Calculated properties

ScFe6Sn4Ge2 in P6/mmm by DFT (PBEsol) -> resistivity at 300 K (a) 150 μΩ cm, resistivity at 300 K (c) 170 μΩ cm
Au2CsF7 in C2/c, electrons as charge carriers by HSE06 + SOC -> Seebeck coefficient at 300 K (doping 1e+18 per cm³) -738 μV/K, Seebeck coefficient at 300 K (doping 1e+19 per cm³) -540 μV/K, Seebeck coefficient at 300 K (doping 1e+20 per cm³) -341 μV/K, Seebeck coefficient at 300 K (doping 1e+21 per cm³) -135 μV/K
AlFO3Sr2 in P4/nmm by DFT (r2SCAN) -> highest mode slope 2.8 cm-1/GPa, highest mode Gruneisen parameter 0.46, least Gruneisen parameter of modes from 50 cm-1 0.3, bulk modulus 117 GPa
Ag3GaIn2Se6 in C2 by r2SCAN+rVV10 and r2SCAN (remark: signs depend on the cell's orientation) -> piezoelectric strain coefficient (d14) 0.9 pC/N, piezoelectric strain coefficient (d16) -19.7 pC/N, piezoelectric strain coefficient (d21) -3.1 pC/N, piezoelectric strain coefficient (d22) 0.1 pC/N, piezoelectric strain coefficient (d23) 3.0 pC/N, piezoelectric strain coefficient (d25) 2.1 pC/N
MgIn2S4 (magnesium indium sulfide) in I-42m, at 600 K by r2SCAN+rVV10 -> cubic forces at classical thermal displacements percent of harmonic 28, four phonon percent of heat carrying phonons scattering 19, tunnelling percent of conductivity 4
ε-dititanium nitride by DFT (r2SCAN) -> compliances at 0 K (S11 + S12) 2.18 1/TPa, compliances at 0 K (S13) -0.52 1/TPa, compliances at 0 K (S33) 2.46 1/TPa
Mn2O5V in C2/c by r2SCAN+U -> rms displacement at 298 K (O, a) 0.091 Å, rms displacement at 298 K (O, b) 0.095 Å, rms displacement at 298 K (O, c) 0.102 Å
L12 scandium trialuminide in Pm-3m by r2SCAN + SOC (remark: The undoped crystal's own electrons and holes change the coefficient by 10 μV/K or more up to 10²¹ per cm³ at 300 K, up to 10²¹ at 600 K and up to 10²¹ at 900 K, and the second set's often at heavier doping and lower temperature too. Those values hang on the overlap, and on giving electrons and holes the same relaxation time. r2SCAN can close a real gap. HSE06 gives these bands no gap) -> undoped Seebeck coefficient with scattering by density of states (300 K) -3 μV/K, undoped Seebeck coefficient with scattering by density of states (600 K) -2 μV/K, undoped Seebeck coefficient with scattering by density of states (900 K) -1 μV/K
CuMg3O4 in Cmmm by DFT (r2SCAN) -> highest mode slope 3.5 cm-1/GPa, highest mode Gruneisen parameter 1.00, least Gruneisen parameter of modes from 50 cm-1 0.89, bulk modulus 166 GPa
LaMg3Sb3 in R-3, holes by r2SCAN + SOC (remark: The undoped crystal's own electrons and holes change the coefficient by 10 μV/K or more up to 10¹⁸ per cm³ at 900 K, and the second set's often at heavier doping and lower temperature too. Those values hang on the gap, and on giving electrons and holes the same relaxation time. r2SCAN usually makes a gap too narrow. HSE06 gives these bands a gap of 0.97 eV) -> Seebeck coefficient at 600 K (doping 1e+18 per cm³) 498 μV/K, Seebeck coefficient at 600 K (doping 1e+19 per cm³) 306 μV/K, Seebeck coefficient at 600 K (doping 1e+20 per cm³) 150 μV/K, Seebeck coefficient at 600 K (doping 1e+21 per cm³) 52 μV/K
P2S6Zr in P42/m by DFT (r2SCAN) -> rms displacement at 298 K (Zr, c) 0.088 Å, rms displacement at 298 K (Zr, perpendicular to c) 0.113 Å, rms displacement at 298 K (P, c) 0.091 Å, rms displacement at 298 K (P, perpendicular to c) 0.113 Å, rms displacement at 298 K (S, c) 0.117 Å, rms displacement at 298 K (S, perpendicular to c) 0.134 Å
Ag2CdGeSeTe3 in Cm by r2SCAN + SOC (remark: The undoped crystal's own electrons and holes change the coefficient by 10 μV/K or more up to 10¹⁸ per cm³ at 300 K, up to 10¹⁹ at 600 K and up to 10²⁰ at 900 K, and the second set's often at heavier doping and lower temperature too. Those values, of which some even have their sign reversed, hang on the gap, and on giving electrons and holes the same relaxation time. r2SCAN usually makes a gap too narrow. HSE06 gives these bands a gap of 0.50 eV) -> undoped Seebeck coefficient with scattering by density of states (300 K) -270 μV/K, undoped Seebeck coefficient with scattering by density of states (600 K) -140 μV/K, undoped Seebeck coefficient with scattering by density of states (900 K) -98 μV/K
Bi4GeS7 in Cm, electrons as charge carriers by r2SCAN + SOC (remark: The undoped crystal's own electrons and holes change the coefficient by 10 μV/K or more up to 10¹⁹ per cm³ at 600 K and up to 10¹⁹ at 900 K, and the second set's often at heavier doping and lower temperature too. Those values hang on the gap, and on giving electrons and holes the same relaxation time. r2SCAN usually makes a gap too narrow. HSE06 gives these bands a gap of 0.56 eV) -> highest power factor over relaxation time (with a coefficient of at least 100 microvolt per K, 900 K) 10 ×10¹⁰ W/(m K² s)
Co2F2O3Te in Pnma by r2SCAN+U -> mean phonon frequency (Co) 206 cm-1, mean phonon frequency (Te) 189 cm-1, mean phonon frequency (O) 438 cm-1, mean phonon frequency (F) 264 cm-1
Cs2SiP2 in Ibam by r2SCAN+rVV10 -> formation energy -0.6 eV/atom
Sr2MgPtO6 in R-3, at 300 K by DFT (r2SCAN) -> lattice thermal conductivity within one 100 nm grain (a) 1.7 W/(m K), lattice thermal conductivity within one 100 nm grain (b) 1.7 W/(m K), lattice thermal conductivity within one 100 nm grain (c) 2.0 W/(m K)
CoO4Te in P2/m, at 300 K by r2SCAN+U+rVV10 -> frequency below which heat is carried in 100 nm grains (50%) 106 cm-1, frequency below which heat is carried in 100 nm grains (90%) 303 cm-1
YRh2Ge2 in I4/mmm by DFT (r2SCAN) -> resistivity rise at 300 K 0.36 % per K, resistivity at 77 K 4.2 μΩ cm, resistivity of 8nm wire along best of three axes at 300 K 26 μΩ cm, current weighted mean free path at 300 K 7.0 nm, Drude lifetime at 300 K 11 fs, electronic thermal conductivity by Wiedemann Franz at 300 K 28 W/(m K)
6H-zinc(II) sulfide in P63mc, holes by r2SCAN + SOC -> Seebeck coefficient at 900 K (doping 1e+18 per cm³) 725 μV/K, Seebeck coefficient at 900 K (doping 1e+19 per cm³) 527 μV/K, Seebeck coefficient at 900 K (doping 1e+20 per cm³) 331 μV/K
Mg2MoO4 in P4122 by r2SCAN+U -> percent change of axes for 1 percent of volume (a) 0.32, percent change of axes for 1 percent of volume (c) 0.37
Ba3Cl3F6In in P63/m by DFT (r2SCAN) -> static dielectric constant 9
BiOS in I4/mmm by r2SCAN+rVV10 and r2SCAN -> strongest infrared line 98 cm-1, strongest infrared line's intensity 1215 km/mol, total infrared intensity 3178 km/mol, highest polar longitudinal frequency 510 cm-1
HgCd3S4 in Pmn21, holes by HSE06 + SOC -> Seebeck coefficient at 300 K (doping 1e+18 per cm³) 560 μV/K, Seebeck coefficient at 300 K (doping 1e+19 per cm³) 363 μV/K, Seebeck coefficient at 300 K (doping 1e+20 per cm³) 182 μV/K, Seebeck coefficient at 300 K (doping 1e+21 per cm³) 63 μV/K
N8O6P6Sr3 in P-3, Sr 3d5/2 core electrons by hybrid DFT (HSE06) -> binding energy from the valence band top 131.15 eV